Compound, Space group, Case, Method, Electron affinity (EA) [eV]
orthorhombic Na2TiCl4, Pbam, "(010) surface plane, Cl-terminated, with Ti beneath, from the bulk band edges", r2SCAN+U, 2.29